Calculated properties

[r2SCAN+D3(BJ)-ATM] ZrIrPdAl (F-43m): cell volume per atom = 16.1 Å3/atom
[PET-OMat-S (machine-learned potential)] Ru₂YP₂ (I4/mmm): softest optical mode frequency at q = 0 (negative if unstable) = 113.7 cm-1
[DFT (PBEsol)] SnZr (Cmcm) (remark: without LO-TO splitting): highest optical phonon frequency at Γ = 218 cm-1
[DFT-LDA] HfSi2C3 (Imm2): theoretical E_gap = 0.44 eV
[DFT-LDA] RuTi₅ (Cmmm) (remark: doubtful: it includes the strain energy of another functional's geometry): formation energy per atom = -0.23 eV per atom
[DFT (PBEsol)] Zn₄HfSc (P4/mmm): cell volume per atom = 16.2 Å3/atom
[optB88-vdW] BiYLi₂Te₄ (P2/m): theoretical smallest direct gap = 1.456 eV
[TM] Cu₂YMg (Fm3̄m): formation energy per atom = -0.12 eV per atom
[r2SCAN meta-GGA] SrSiAs2 (I-42d): formation energy per atom = -0.76 eV per atom
[r2SCAN+rVV10] GaAlNAs (P3m1) (remark: doubtful: it includes the strain energy of another functional's geometry): formation energy per atom = -0.51 eV per atom
[r2SCAN meta-GGA] ZnYPO (R3̄m), +6.75% shear strain between [1-100] and [11-20]: elastic strain energy = 14.82 meV atom⁻¹, shear stress τ = 4.264 GPa
[HSE06 hybrid DFT] Cs4BeAs2 (R-3m): theoretical smallest direct gap = 1.783 eV
[PBEsol+D3(BJ)] Hg₂CdS₂Se (R3m): theoretical E_gap = 0.00 eV
[r2SCAN-L] Ca2AlSi (Amm2), on the lattice of Ca2GaSi: theoretical E_gap = 0.00 eV
[DFT (PBEsol)] TaTiGe (I4/mmm): elastic stiffness coefficient c33 = 326.9 GPa, elastic stiffness coefficient c44 = 56.41 GPa, orientationally averaged unscreened plasma frequency = 4.101 eV, ħω_p,ab = 4.366 eV, c-axis Drude plasma frequency = 3.512 eV, direction-averaged resistivity scaling figure of merit (ρ0λ) = 13.68 10⁻¹⁶ Ω m²
[r2SCAN+rVV10] Zn₂PbSnSeTe₃ (Pm): cell volume per atom = 30.5 Å3/atom
[DFT (PBEsol)] InRhCuHf (F4̄3m): θD from elastic constants = 257.2 K
[r2SCAN-L] V2Ni2GeSi (P4mm): density of states within about 0.2 eV of the Fermi energy = 0.978 states/eV per atom
[AFQMC] Ca2H3Cl (P-3m1): E_coh per atom = 3.169 eV per atom
[HSEsol] GaPt₂CaSr (Imm2), -1.5% biaxial strain in the (010) plane: theoretical E_gap = 0.00 eV
[HSE06 hybrid DFT] Na₂KP (Pmmn): length of lattice vector a = 4.923 Å, unit-cell edge length b = 6.445 Å, lattice constant c = 7.082 Å, density = 1.715 g/cm^3, average nearest-neighbour interatomic distance = 3.062 Å, mean P–neighbor distance (6 nearest neighbors) = 2.941 Å
[PET-MAD-S 1.6 (machine-learned potential)] BeCdSe2 (Pmn21): isotropic shear modulus μ (Hill approximation) = 28.94 GPa, E_Hill = 74.39 GPa, polycrystalline Poisson's ratio ν (Hill average) = 0.285, longitudinal acoustic velocity (polycrystalline average) = 4.298 km s⁻¹, transverse acoustic velocity vT in polycrystalline form = 2.356 km s⁻¹, θD from elastic constants = 278.1 K
[r2SCAN meta-GGA] Si₂GeAl (Cm): density = 3.784 g/cm^3, average nearest-neighbour interatomic distance = 2.471 Å, length of lattice vector a = 5.594 Å, unit-cell edge length b = 5.049 Å, lattice constant c = 5.533 Å, conventional unit-cell parameter β = 119.0 °
[DFT-LDA] Ti₂CN₄ (P3̄m1), on the lattice of Hf2CN4: theoretical smallest direct gap = 1.359 eV
[RPA@r2SCAN] Ru₃HfB (Pm3̄m): formation energy per atom = -0.47 eV per atom
[DFT (PBEsol)] GaTa₄SiN₂ (P6̄m2) (remark: without LO-TO splitting): highest optical phonon frequency at Γ = 599 cm-1
[r2SCAN meta-GGA] beta-Ga₂O₃, +1.5% biaxial strain in the (010) plane: length of lattice vector a = 12.47 Å, unit-cell edge length b = 3.022 Å, lattice constant c = 5.915 Å, density = 5.753 g/cm^3, average nearest-neighbour interatomic distance = 1.880 Å, shortest O–X distance (X in the first shell) = 1.847 Å; vs expt.: Ga2O3 (C2/m): a = 4.982, c = 13.433 Å (298 K, on the paper's own axes); unstrained Ga2O3 (beta, C2/m): density 5.88 g/cm³
[r2SCAN meta-GGA] Cs₂Ca₂AsBi (P4mm): cell volume per atom = 41.4 Å3/atom
[r2SCAN meta-GGA] AlYTe₂ (Pm): isotropic shear modulus μ (Hill approximation) = 35.53 GPa, E_Hill = 87.20 GPa, polycrystalline Poisson's ratio ν (Hill average) = 0.227, longitudinal acoustic velocity (polycrystalline average) = 4.190 km s⁻¹, transverse acoustic velocity vT in polycrystalline form = 2.490 km s⁻¹, θD from elastic constants = 274.0 K
[DFT-LDA] NbTiSiC (P6̄m2): formation energy per atom = -0.75 eV per atom
[HSE06 hybrid DFT] CsRbLa2O4 (P-6m2): theoretical E_gap = 4.38 eV
[HSE06 hybrid DFT] ZnSc₂O₄ (R3m): cell volume per atom = 12.3 Å3/atom